Experimentally, NiF2 (P42/mnm) has a density of 4.815 g/cm³ (rutile, 300 K, X-ray density) and a = 4.651, c = 3.084 Å (tetragonal). PBEsol gives rutile NiF2 a density ρ of 4.908 g cm⁻³, a ⟨dNN⟩ of 1.984 Å, a lattice parameter a of 4.636 Å, a unit-cell edge length c of 3.044 Å and an average Ni-site bond length (6 nearest neighbors) of 1.993 Å.
rev-vdW-DF2 predicts that rhombohedral NiFBr (No. 160) has a density ρ of 5.153 g cm⁻³, a ⟨dNN⟩ of 2.261 Å, a lattice parameter a of 3.408 Å, a unit-cell edge length c of 15.15 Å and an average F-site bond length (3 nearest neighbors) of 2.169 Å.
In the lab, WN (phase not stated) shows a density of 15940 kg/m³, or 15.94 g/cm³. LDA predicts that WN (P63mc) has a density ρ of 14.47 g cm⁻³, a ⟨dNN⟩ of 1.974 Å, a lattice parameter a of 2.872 Å, a unit-cell edge length c of 6.356 Å and a shortest W–X distance (X any atom) of 1.974 Å.
r²SCAN+D3(BJ) predicts that tetragonal CuF (No. 139) has a density ρ of 5.990 g cm⁻³, a ⟨dNN⟩ of 2.145 Å, a lattice parameter a of 3.006 Å, a unit-cell edge length c of 10.13 Å and an average distance from the Cu site to its first coordination shell of 2.145 Å.
In the lab, LuAlO3 (perovskite, Pnma) shows a density of 8.3 g/cm³ (single crystal, Ce-activated). PBEsol predicts that trigonal LuAlO3 (No. 156) has a density ρ of 7.277 g cm⁻³, a ⟨dNN⟩ of 1.932 Å and a lattice parameter a of 3.240 Å.
In experiments on TaP (tetragonal, I41md), the density is 11.15 g/cm³. PBE gives hexagonal TaP (No. 187) a density ρ of 11.05 g cm⁻³, a ⟨dNN⟩ of 2.541 Å, a lattice parameter a of 3.321 Å, a unit-cell edge length c of 3.336 Å and an average P-site bond length (6 nearest neighbors) of 2.541 Å.
PBEsol gives orthorhombic Al5Rh2Ni (No. 25) a density ρ of 5.989 g cm⁻³, a ⟨dNN⟩ of 2.498 Å, a lattice parameter a of 2.913 Å, a length of lattice vector b of 3.590 Å, a unit-cell edge length c of 10.59 Å and an average Rh-site bond length (12 nearest neighbors) of 2.697 Å.
When V2O3 (corundum, R-3c) is measured, the density is 4.87 g/cm³ (given as specific gravity). PBE predicts that V2O3 (Pnma) has a density ρ of 5.270 g cm⁻³, a ⟨dNN⟩ of 2.010 Å, a lattice parameter a of 7.241 Å, a length of lattice vector b of 2.731 Å, a unit-cell edge length c of 9.552 Å and an average V-site bond length (7 nearest neighbors) of 2.106 Å.
PBE predicts that trigonal ordered CdS0.5Se0.5 (No. 156) has a density ρ of 5.037 g cm⁻³, a ⟨dNN⟩ of 2.597 Å, a lattice parameter a of 4.275 Å, a unit-cell edge length c of 20.98 Å and an average Cd-site bond length (4 nearest neighbors) of 2.621 Å.
When TiO2 (tetragonal) is measured, the density is 4.26 g/cm³ (colourless tetragonal form). PBE predicts that fluorite TiO2 has a density ρ of 4.718 g cm⁻³, a ⟨dNN⟩ of 2.090 Å, a lattice parameter a of 4.827 Å and an average Ti-site bond length (8 nearest neighbors) of 2.090 Å.
In experiments on GeTe (rhombohedral, low-temperature, R3m), the density is 6.2 g/cm³ (experimental density). rVV10 gives orthorhombic GeTe (No. 62) a density ρ of 5.707 g cm⁻³, a ⟨dNN⟩ of 2.894 Å, a lattice parameter a of 12.32 Å, a length of lattice vector b of 4.282 Å, a unit-cell edge length c of 4.418 Å and an average Te-site bond length (3 nearest neighbors) of 2.901 Å.
PBEsol gives tetragonal Zn2TlNaH6 (No. 123) (at p = 5 GPa) a density ρ of 6.211 g cm⁻³, a ⟨dNN⟩ of 1.952 Å and an average H-site bond length (2 nearest neighbors) of 1.826 Å.
In experiments on unstrained AgCl (face centered cubic, Fm-3m), the density is 5.56 g/cm³. PBEsol gives rock-salt AgCl (No. 225) (biaxial ε∥ = +3%, (110) plane) a density ρ of 5.815 g cm⁻³, a ⟨dNN⟩ of 2.705 Å, a min. Ag–1NN distance of 2.705 Å, a distance from Ag to its farthest first-shell neighbor of 2.804 Å and an out-of-plane strain ε⊥ for the (110) orientation of -4.413 %.
r2SCAN gives trigonal CSi5 (No. 156) a density ρ of 2.520 g cm⁻³, a ⟨dNN⟩ of 2.129 Å, a lattice parameter a of 3.597 Å, a unit-cell edge length c of 8.967 Å and an average C-site bond length (4 nearest neighbors) of 2.092 Å.
PBEsol predicts that SnPN3 (Amm2) has a density ρ of 4.626 g cm⁻³, a ⟨dNN⟩ of 1.724 Å, a lattice parameter a of 3.002 Å, a length of lattice vector b of 5.478 Å, a unit-cell edge length c of 8.369 Å and an average Sn-site bond length (5 nearest neighbors) of 2.072 Å.
In experiments on PbV3 (Pm-3n), a = 4.937 Å (A15). r2SCAN predicts that A15 PbV3 has a density ρ of 9.617 g cm⁻³, a ⟨dNN⟩ of 2.569 Å, a lattice parameter a of 4.991 Å and an average Pb-site bond length (12 nearest neighbors) of 2.790 Å.